Calculated properties

According to PBEsol, Hf$_{2}$Ti$_{2}$C$_{3}$ in No. 139 has a bulk resistivity at room temperature of 40 micro-ohm cm.